Task: estimate the DFT (r2SCAN) result for Sb-for-Si substitution at the (011) twin interface in TiSi2 with the C54 structure (Si-site substitution at a distance of 2.0 Å from the boundary plane, 1.13 nm² per solute atom, lattice parameters ordered a < b < c) (remark: not checked against measurements).
Answer: impurity segregation energy with respect to a substitutional lattice site in bulk TiSi2 (negative if bound) -0.13 eV